Simulation summary

Ca2ZnIn [Fm-3m] / r2SCAN / interband imaginary permittivity ε″ at 3 eV 6.6 / interband imaginary permittivity ε″ at 5 eV 4.7
Ru5GaGe4 [P4/mmm] / r2SCAN / interband imaginary permittivity ε″ at 3 eV 16 / interband imaginary permittivity ε″ at 5 eV 6.9
Ni2Ge [P21/m] / r2SCAN / interband imaginary permittivity ε″ at 0.5 eV 79 / interband imaginary permittivity ε″ at 0.75 eV 51 / interband imaginary permittivity ε″ at 1 eV 38 / interband imaginary permittivity ε″ at 1.25 eV 43 / interband imaginary permittivity ε″ at 1.5 eV 33 / interband imaginary permittivity ε″ at 2 eV 19
La2Ru2GaSn [Cm] / r2SCAN / interband imaginary permittivity ε″ at 3 eV 13 / interband imaginary permittivity ε″ at 5 eV 9.3
Sr2Cu6P5 [I4/mmm] / r2SCAN / interband imaginary permittivity ε″ at 3 eV 12 / interband imaginary permittivity ε″ at 5 eV 7.9
SrPt5Sb2 [Immm] / r2SCAN / interband imaginary permittivity ε″ at 3 eV 8.5 / interband imaginary permittivity ε″ at 5 eV 7.1
NbW2Mo [F-43m] / r2SCAN / interband imaginary permittivity ε″ at 0.5 eV 49 / interband imaginary permittivity ε″ at 0.75 eV 33 / interband imaginary permittivity ε″ at 1 eV 35 / interband imaginary permittivity ε″ at 1.25 eV 33 / interband imaginary permittivity ε″ at 1.5 eV 32 / interband imaginary permittivity ε″ at 2 eV 20
Sr2Pd4ZnAs3 [P-4m2] / r2SCAN / interband imaginary permittivity ε″ at 3 eV 5.6 / interband imaginary permittivity ε″ at 5 eV 5.8
Hf2Zr3Al [Pmc21] / r2SCAN / interband imaginary permittivity ε″ at 3 eV 16 / interband imaginary permittivity ε″ at 5 eV 7.6
Ni8IrS8 [Fm-3m] / r2SCAN / interband imaginary permittivity ε″ at 0.5 eV 78 / interband imaginary permittivity ε″ at 0.75 eV 28 / interband imaginary permittivity ε″ at 1 eV 14 / interband imaginary permittivity ε″ at 1.25 eV 11 / interband imaginary permittivity ε″ at 1.5 eV 17 / interband imaginary permittivity ε″ at 2 eV 22
Rh3PtSn4 [Pm] / r2SCAN / interband imaginary permittivity ε″ at 0.5 eV 15 / interband imaginary permittivity ε″ at 0.75 eV 16 / interband imaginary permittivity ε″ at 1 eV 33 / interband imaginary permittivity ε″ at 1.25 eV 31 / interband imaginary permittivity ε″ at 1.5 eV 20 / interband imaginary permittivity ε″ at 2 eV 18
TaNiRh [P63/mmc] / r2SCAN / interband imaginary permittivity ε″ at 0.5 eV 72 / interband imaginary permittivity ε″ at 0.75 eV 57 / interband imaginary permittivity ε″ at 1 eV 40 / interband imaginary permittivity ε″ at 1.25 eV 38 / interband imaginary permittivity ε″ at 1.5 eV 27 / interband imaginary permittivity ε″ at 2 eV 16
ZnAl5 [P4/mmm] / r2SCAN / interband imaginary permittivity ε″ at 3 eV 8.0 / interband imaginary permittivity ε″ at 5 eV 1.4
half-Heusler yttrium platinum bismuthide / r2SCAN+rVV10 / interband imaginary permittivity ε″ at 0.5 eV 12 / interband imaginary permittivity ε″ at 0.75 eV 11 / interband imaginary permittivity ε″ at 1 eV 11 / interband imaginary permittivity ε″ at 1.25 eV 11 / interband imaginary permittivity ε″ at 1.5 eV 11 / interband imaginary permittivity ε″ at 2 eV 20
Sc2HfGa6 [P6/mmm] / r2SCAN / interband imaginary permittivity ε″ at 0.5 eV 34 / interband imaginary permittivity ε″ at 0.75 eV 32 / interband imaginary permittivity ε″ at 1 eV 31 / interband imaginary permittivity ε″ at 1.25 eV 28 / interband imaginary permittivity ε″ at 1.5 eV 26 / interband imaginary permittivity ε″ at 2 eV 20
Ta5W3 [P4/mmm] / r2SCAN / interband imaginary permittivity ε″ at 3 eV 17 / interband imaginary permittivity ε″ at 5 eV 18
BaCaNi3 [P3m1] / r2SCAN+rVV10 / interband imaginary permittivity ε″ at 0.5 eV 70 / interband imaginary permittivity ε″ at 0.75 eV 46 / interband imaginary permittivity ε″ at 1 eV 28 / interband imaginary permittivity ε″ at 1.25 eV 19 / interband imaginary permittivity ε″ at 1.5 eV 14 / interband imaginary permittivity ε″ at 2 eV 11
DyCuSi [P63/mmc] / r2SCAN / interband imaginary permittivity ε″ at 3 eV 7.5 / interband imaginary permittivity ε″ at 5 eV 11
LaRh4As3 [P4/mmm] / r2SCAN / interband imaginary permittivity ε″ at 3 eV 10 / interband imaginary permittivity ε″ at 5 eV 9.2
NiHg4 [Im-3m] / r2SCAN / interband imaginary permittivity ε″ at 3 eV 13 / interband imaginary permittivity ε″ at 5 eV 3.6
CrFe2PtN [P4/mmm] / r2SCAN / interband imaginary permittivity ε″ at 3 eV 13 / interband imaginary permittivity ε″ at 5 eV 9.2
FeCoIr [I4mm] / r2SCAN / interband imaginary permittivity ε″ at 0.5 eV 28 / interband imaginary permittivity ε″ at 0.75 eV 35 / interband imaginary permittivity ε″ at 1 eV 46 / interband imaginary permittivity ε″ at 1.25 eV 33 / interband imaginary permittivity ε″ at 1.5 eV 26 / interband imaginary permittivity ε″ at 2 eV 23
Hf3In5 [Cmmm] / r2SCAN / interband imaginary permittivity ε″ at 0.5 eV 51 / interband imaginary permittivity ε″ at 0.75 eV 37 / interband imaginary permittivity ε″ at 1 eV 29 / interband imaginary permittivity ε″ at 1.25 eV 30 / interband imaginary permittivity ε″ at 1.5 eV 30 / interband imaginary permittivity ε″ at 2 eV 23
Zr3NiIr2In2Al [Amm2] / r2SCAN / interband imaginary permittivity ε″ at 0.5 eV 40 / interband imaginary permittivity ε″ at 0.75 eV 23 / interband imaginary permittivity ε″ at 1 eV 20 / interband imaginary permittivity ε″ at 1.25 eV 36 / interband imaginary permittivity ε″ at 1.5 eV 30 / interband imaginary permittivity ε″ at 2 eV 22